At the TPSSh level, Cu2CdSiS2Se2 [C2] shows a theoretical band gap of 1.55 eV.